ordered Sb2S0.5Te2.5 (space group Cm, monoclinic), two-dimensional structure, 1L
functional: r2SCAN+D4
formation energy from the elements: -0.10 eV/atom

IrCoNi4Al6 (space group I4mm), neutral Ni-on-Al antisite (next to 6 Al, 2 Co, 2 Ir and 4 Ni), 24-atom cell
functional: HISS
electronic density of states near the Fermi level (within about 0.4 eV): 0.335 states/eV per atom

Hf2VSe6 (space group R-3, rhombohedral)
functional: rev-vdW-DF2
total magnetic moment per atom: 0.13 Bohr magnetons per atom

Ir(0001) surface (space group P63/mmc, hexagonal), thickness t = 11.1 Å
functional: HISS
electronic density of states near the Fermi level (within about 0.2 eV): 0.805 states/eV per atom

Hf4PtSe6Te4 (space group P3m1, trigonal), neutral Hf-site vacancy (site 4 of 4), calculated in a cell of 45 atoms
functional: r2SCAN+SOC
electronic density of states near the Fermi level (within about 0.4 eV): 0.162 states/eV per atom

MgY2Pd3 (space group P4/mmm, tetragonal)
functional: r2SCAN meta-GGA
volume per atom: 19.6 Å³ per atom

Ni4Zn, (110) film, about 12 Å thick ({210} on the underlying cubic axes)
functional: DFT (PBEsol)
total magnetic moment per atom: 0.32 Bohr magnetons per atom

EuCdPb (space group P63mc, hexagonal)
functional: HSE06 hybrid DFT
remark: doubtful: it includes the strain energy of another functional's geometry
formation energy from the elements: -0.52 eV/atom

HfTeHI (space group R3m)
functional: r2SCAN+D3(BJ)
calculated electronic band gap: 1.68 eV

HfMoN2 (space group P-6m2, hexagonal), neutral Mo interstitial, 32-atom supercell, referenced to the pure elements
functional: r2SCAN meta-GGA
formation enthalpy: 4.45 eV

BaCaO2 (space group Pnma), (010) surface, 9.2 Å film
functional: r2SCAN meta-GGA
calculated electronic band gap: 1.56 eV

CuAlTe2 (space group Pm), sheet, 2 layers
functional: rVV10
electron affinity: 3.69 eV